{"formula": "pristine Co(0001)", "case": "surface Co atom (bonded to 9 Co, and to Cl of the adsorbate; 0.1 Å above the adsorbate-free surface's top heavy atom; one of 6 alike) beside reacted MoCl5 (split into Cl4Mo (on Co) and Cl (on Co)), coverage 1.19 × 10¹⁴ cm⁻²", "xc": "RPBE ΔSCF on r2SCAN+rVV10 geometries", "remark": "its lab check passed, but had no case like this; other products may be lower; about the mean of a spin-split line", "Co 2p3/2 chemical shift referenced to the substrate's own Co 2p3/2 line [eV]": -0.23}
{"formula": "a regular C-C bond with added O near the interface of SiO2 on the polar faces of 4H-SiC (model 4)", "case": "1.1 Å into the 4H-SiC from interface 1, the Si face, (0001), of 4H-SiC against SiO2", "xc": "HISS", "remark": "one site in one model; the defect moves or rebonds away from this site; not checked against measurements", "O binding energy at fixed charge state q = 0 (free-atom reference, positive = bound) [eV]": 4.15, "BE w.r.t. free O atom (positive = bound, midgap E_F in 4H-SiC) [eV]": 4.15, "E_bind(O) (isolated-atom reference, exothermic positive, E_F = E_CBM of 4H-SiC) [eV]": 4.15}
{"formula": "thermal ALD process for CoSi with Co(CH₂CHCH₂)(CO)₃ as the first precursor and SiH₂I₂ as the second reactant on Co- and Si-co-terminated CoSi(100)", "case": "doses: 10 Pa for 2 s then 100 Pa for 10 s, with 5 s purges", "xc": "a mean-field microkinetic model on RPBE//rev-vdW-DF2 (worse than guessing on published processes)", "remark": "this model missed its lab check; growth from the precursor alone may be false; the model has no sink for the precursor's carbon, so any that stays limits growth; some by-products' volatility is assumed; self-limited growth, off the film's composition; growth that counts as self-limited may still rise with the dose", "net growth per cycle of cobalt at a deposition temperature of 400 °C [atoms/nm²]": 0.28, "net growth per cycle of silicon at a deposition temperature of 400 °C [atoms/nm²]": 0.56}
{"formula": "ZnInGaO₄", "sg": "R3m, no. 160", "case": "Hf dopant on an In site", "xc": "DD-RSH-CAM + a hydrogenic model with r2SCAN's band mass", "remark": "spin-orbit coupling matters here, and is left out; less sure for a partly filled d or f shell; the host's gap may be too wide; this method missed its lab check", "E(+1/0) - E_VBM [eV]": 4.44, "E_CBM - E(+1/0) [eV]": 0.03}
{"formula": "OH-terminated amorphous SiO₂ (4.1 OH nm⁻²)", "case": "reaction C4H11O3Si* + H* → Si(nBu)(OH)3 at a full inhibitor layer of butyltrihydroxysilane (bound by Si(nBu)(OH)3 + H* → SiC4H11O2* + H2O; 2.8 per nm²), surface cell area 1.45 nm²", "xc": "transition-state theory on rev-vdW-DF2//r2SCAN+rVV10", "remark": "r2SCAN+rVV10 missed its lab check on layers' densities and losses; one patch of a glass that a learned potential made; the slab has a lower form", "Arrhenius desorption energy E_des of the gaseous product, T = 250 °C [eV]": 1.24, "log10 of the first-order rate constant for desorption of the gaseous product in s⁻¹ at 250 °C": 7.4}
{"formula": "an adlayer of CH3 on Al/Rh-terminated RhAl(110)", "case": "1.01 nm² cell", "xc": "RPBE//rev-vdW-DF2", "remark": "not checked against measurements", "E_ads per adsorbate at 9.9 nm⁻² (average, negative = bound) [eV]": -0.94, "E_ads per adsorbate at 10.9 nm⁻² (average, negative = bound) [eV]": -0.74}
{"formula": "wurtzite AlN with Be on 12.5% of the cation sites and Sn on 12.5% of the cation sites", "case": "stress-free, one quasi-random Al36Be6Sn6N48 cell", "xc": "r2SCAN+rVV10", "mean in-plane Born effective charge of Al (plane normal to c) [e]": 2.55, "average cc component of the Born effective charge tensor of Al [e]": 2.71, "mean in-plane Born effective charge of Sn (plane normal to c) [e]": 3.19, "average cc component of the Born effective charge tensor of Sn [e]": 3.55, "mean in-plane Born effective charge of Be (plane normal to c) [e]": 1.81, "average cc component of the Born effective charge tensor of Be [e]": 1.87}
{"formula": "amorphous InGaZnO_x (In/Ga/Zn molar ratio 5/1/6)", "case": "H atom (neighbours Ga at 1.63 Å (which has 3 O), Zn at 1.72 Å (3 O); nearest O at 2.67 and 2.69 Å) at an O vacancy holding one H (charge +1; as H on metal; the missing O was bonded to 1 In, 1 Ga and 1 Zn; nearest metals Zn at 1.8 Å, Ga at 2.0 Å, In at 2.7 Å, Zn at 3.3 Å and Zn at 3.4 Å)", "xc": "LAK on r2SCAN geometries", "remark": "such values missed their lab check, which had only other elements; a learned potential made the glass", "²H C_Q [MHz]": 0.083, "electric-field-gradient (EFG) asymmetry η": 0.23}
{"formula": "gaseous IrF3Cl", "case": "name: chlorotrifluoroiridium", "xc": "ωB97X-D3(BJ)", "max. Hirshfeld spin on any one F atom": 0.21, "spin population (Hirshfeld) of the chlorine atom": 0.31}
{"formula": "amorphous In-Ga-Zn oxide (In:Ga:Zn = 2:1:2)", "case": "O atom (bonded to 2 In and 1 Zn; 3.37 Å from the defect) at an O vacancy (charge 0; the missing O was bonded to 3 In; nearest metals In at 1.8 Å, In at 1.9 Å, In at 2.5 Å, In at 3.2 Å and Zn at 3.5 Å)", "xc": "DFT-r2SCAN", "remark": "such values missed their lab check; a learned potential made the glass", "electric quadrupole coupling constant C_Q of the O-17 nucleus [MHz]": -3.15, "electric-field-gradient (EFG) asymmetry η": 0.29}
{"formula": "bare Mo(110)", "case": "intact adsorbed SiF4, coverage 0.89 per nm²", "xc": "r2SCAN on r2SCAN+rVV10 geometries", "remark": "at best metastable, as a reacted form is lower", "work function with the adsorbate present [eV]": 5.08}
{"formula": "layered hexagonal (held flat) AlN with In on 33.3% of the cation sites", "case": "clamped to the wurtzite phase's (0001) plane at -1% biaxial strain, one quasi-random Al32In16N48 cell", "xc": "r2SCAN+rVV10", "remark": "not checked against measurements", "a [Å]": 3.209, "c-axis length [Å]": 5.062}
{"formula": "threefold-coordinated Ga atom with one dangling bond and three N neighbours, near the interface between SiO₂ and the polar faces of GaN", "case": "0.7 Å into the GaN from interface 1, the Ga face, (0001), of GaN against SiO2, total charge +1, reaction: Ga-H + H on an anion → bare Ga + H2", "xc": "DFT-r2SCAN", "remark": "one path at one site in one model; not checked against measurements", "reactant-state energy relative to the separated neutral dangling bond, H₂ gas molecule and hole at the top of the GaN valence band [eV]": -2.30, "ΔE of the transition state vs. lone neutral DB, free H₂ and one hole at E_VBM(GaN) [eV]": -1.97, "E_FS relative to isolated DB⁰ + H₂(g) + h⁺ at the GaN VBM [eV]": -2.10}
{"formula": "vacancy on an O site in an W(110)/a-SiO₂/W(110) stack enriched by 1.8 O atoms per square nanometre", "case": "site coordinated to 1 Si and 2 W, 1.7 Å from the electrode's surface plane at interface 2, 8.8×10¹³ cm⁻²", "xc": "DFT-PBEsol", "remark": "one site in one model", "electron transfer to the electrode from the defect (QTAIM/Bader), number of electrons": 0.51}
{"formula": "aqueous [Sb(C6H6O7)(OH)]", "case": "distorted seesaw, singlet, ligand bound by 1 alcohol O and 2 carboxyl O, protonated at carboxyl O ×2; ligand, in any protonation state: citrate", "xc": "B3LYP-D4/C-PCM with no outer waters", "bond length from Sb to the ligand's alcohol O [Å]": 2.018, "shortest Sb–O(carboxyl) bond length [Å]": 2.094, "largest distance from Sb to a coordinated carboxyl O atom [Å]": 2.892, "Sb–OH bond length [Å]": 1.998}
{"formula": "gaseous ZnH(OH)", "case": "name: hydrido(hydroxo)zinc", "xc": "ωB97M-V without VV10//ωB97X-D3(BJ)", "remark": "not checked against measurements", "static isotropic electronic polarizability α_iso [Å³]": 4.51}
{"formula": "HfO2/SiO2 on Si(001)", "case": "model's 2 O atoms bonded to two Si and one Hf in the amorphous SiO2 on the channel's lower face in a stack", "xc": "PBEsol on HSE06 geometries", "remark": "atoms' shifts narrowly missed their lab check; one small model of the interface; includes this model's interface dipole", "mean initial-state O 1s chemical shift referenced to the average binding energy in the interior of the amorphous SiO₂ on the upper channel surface [eV]": 0.81, "minimum O 1s core-electron binding energy (CEBE) shift in the initial-state picture, relative to the mean CEBE inside the amorphous SiO₂ atop the channel [eV]": 0.72, "maximum O 1s BE shift without core-hole relaxation, w.r.t. the mean inside the a-SiO₂ on the channel's top side [eV]": 0.91}
{"formula": "Langmuir–Hinshelwood step HCl* + O* → OH* + Cl* on Ni/Si-terminated NiSi(111)", "xc": "harmonic transition-state theory on RPBE//rev-vdW-DF2", "lg(k_f/s⁻¹) at 200 °C, site-normalised, unit coverages": 10.2, "lg(k_f/s⁻¹) at 300 °C, site-normalised, unit coverages": 10.3, "lg(k_f/s⁻¹) at 400 °C, site-normalised, unit coverages": 10.5, "log10 of the reverse rate constant in s⁻¹ at 300 °C, per site at unit coverages": -1.5}
{"formula": "neutral Sr atom interacting with a neutral Rh atom in vacuum", "case": "lowest electronic state identified", "xc": "scalar-relativistic r2SCAN", "ΔE from the lowest to the next-lowest electronic configuration found at R = 0.3 Å [eV]": 0.52, "ΔE from the lowest to the next-lowest electronic configuration found at R = 0.35 Å [eV]": 1, "ΔE from the lowest to the next-lowest electronic configuration found at R = 0.4 Å [eV]": 0.74, "ΔE from the lowest to the next-lowest electronic configuration found at R = 0.45 Å [eV]": 0.87, "ΔE from the lowest to the next-lowest electronic configuration found at R = 0.5 Å [eV]": 0.46, "ΔE from the lowest to the next-lowest electronic configuration found at R = 0.6 Å [eV]": 0.89}
{"formula": "freestanding ZrO₂ membrane with (011) faces and 8 cation layers, derived from the polar oIII polymorph (Pca2_1)", "case": "bulk P along [001], 3 surface oxygen per face per 38 Å² cell replaced, each by 2 fluorine atoms", "xc": "r2SCAN+rVV10", "remark": "not checked against measurements", "ΔE_bulk of the parent phase relative to the m-phase (P21/c) [meV per cation]": 34.8, "vacuum level step across the film (positive-polarization side minus negative-polarization side) [eV]": -1.73}
{"formula": "wurtzite-structure AlN containing 12.5 at.% calcium and 12.5 at.% germanium relative to total cations", "case": "stress-free, Al₃₆Ca₆Ge₆N₄₈ SQS supercell, one configuration, monodomain", "xc": "DFT-HSE06", "remark": "not checked against measurements", "C11 [GPa]": 326, "C12 [GPa]": 132, "C13 [GPa]": 105, "C33 [GPa]": 312, "C44 [GPa]": 97}
{"formula": "an adatom of Sb on free-standing monolayer 1T-HfSe2", "xc": "r2SCAN+rVV10", "thermodynamically stable charge state with the Fermi level at mid-gap [e]": 1}
{"formula": "zinc blende Si₀.₅Ge₀.₅", "sg": "F4̄3m, no. 216", "case": "interstitial Co atom, atomically ordered alloy, minimum-energy site along the migration pathway", "xc": "DFT-PBEsol", "remark": "a rival form or path lies close; not checked against measurements", "one third of the trace of the isotropic elastic dipole tensor, Tr(P)/3, in the +1 charge state with the Fermi energy at the valence-band edge (positive if the defect expands the lattice) [eV]": 1.2}
{"formula": "reaction Si(CH3)(N(C(CH3)(NCH3))(CH3))* → Me-amd* + SiCH3* on Ru(0001)", "case": "Me-amd: N,N'-dimethylacetamidinate", "xc": "r2SCAN+rVV10//rev-vdW-DF2", "remark": "the same calculation in rev-vdW-DF2 missed its lab check", "E_TS − E_IS, with the adsorbed reactant as initial state [eV]": 0.31}
{"formula": "gaseous WO2(NH2)", "case": "name: amidodioxotungsten", "xc": "binary-encounter-Bethe (BEB) theory on Hartree-Fock orbitals with an ωB97M-V threshold", "remark": "not checked against measurements; Hartree-Fock's electronic state may differ from DFT's", "electron collisional ionisation rate coefficient in a Maxwellian plasma with kT_e = 2 eV [m³/s]": 1.4e-16, "electron collisional ionisation rate coefficient in a Maxwellian plasma with kT_e = 3 eV [m³/s]": 1.3e-15, "electron collisional ionisation rate coefficient in a Maxwellian plasma with kT_e = 5 eV [m³/s]": 9.2e-15, "electron collisional ionisation rate coefficient in a Maxwellian plasma with kT_e = 10 eV [m³/s]": 5.3e-14}
{"formula": "CoSi₂", "sg": "Fm3̄m, no. 225", "case": "Al dopant on a Co site, Δμ_i ≤ 0 and vacancy E_f ≥ 0 as the only bounds on the rich limits, no limits from other compounds", "xc": "RPBE on r2SCAN geometries", "remark": "not checked against measurements", "Al impurity formation energy in the Co-rich limit, referenced to bulk Al [eV]": 2.24, "Al impurity formation energy in the Si-rich limit, referenced to bulk Al [eV]": 1.01}
{"formula": "theta-TaN", "sg": "P6̄m2, no. 187", "case": "Zr dopant on a Ta site", "xc": "RPBE", "remark": "a doubtful electronic state; not checked against measurements", "trace of the relaxation volume tensor [Å³]": 3.1, "formation energy sensitivity to equibiaxial tensile strain in the (001) plane, ∂E_form/∂ε [meV/%]": -111, "strain coefficient of the formation energy for uniaxial stress along [100], tension positive [meV/%]": -39}
{"formula": "the aqueous equilibrium [Ni(H2O)6]²⁺ ⇌ [Ni(OH)(H2O)5]⁺ + H⁺", "xc": "ωB97M-V/SMD//B3LYP-D4 with no outer waters and a literature proton hydration energy", "remark": "this method missed its lab check; the method's mean absolute error on like measurements is 4.1 log units", "acid ionization constant (pK_a) at 25 °C": 8.0, "standard Gibbs energy of reaction (Δ_rG°) at 25 °C [kJ/mol]": 45.4}
{"formula": "Si(100)-(2×1) with H-Si-Si-H surface dimers (one H per dimer atom)", "case": "reaction Si-H* + SiH3Cl → Si-Cl* + SiH4, surface cell area 1.18 nm²", "xc": "HSE06-D3(BJ)//r2SCAN+rVV10", "remark": "not checked against measurements", "reaction energy to the adsorbed products, relative to the separated reactants [eV]": -0.31, "net reaction energy with reactants and products at infinite separation [eV]": -0.10, "desorption energy of the gaseous by-product [eV]": 0.21}
{"formula": "splitting of a free CClBr molecule into neutral CBr and Cl fragments", "xc": "ωB97M-V//ωB97X-D3(BJ)", "remark": "not checked against measurements", "0 K bond dissociation energy [eV]": 3.43}
{"formula": "CH₃C(O)NC* on Ni(111)", "xc": "rev-vdW-DF2", "shortest C–Ni bond length between adsorbate and surface [Å]": 1.88, "shortest O–Ni bond length between adsorbate and surface [Å]": 1.94, "maximum C-N bond length within the adsorbate [Å]": 1.35, "internal C-C bond length of the adsorbate [Å]": 1.50, "C–H bond length in the adsorbate [Å]": 1.10, "C–O bond length in the adsorbate [Å]": 1.27}
{"formula": "Y-doped wurtzite Al₀.₇₅Sc₀.₂₅N with Y on 8.33% of cation sites", "case": "(0001) film, -1% biaxial strain, one Al₃₂Sc₁₂Y₄N₄₈ SQS", "xc": "DFT-r2SCAN", "remark": "not checked against measurements", "a [Å]": 3.254, "c-axis length [Å]": 5.102}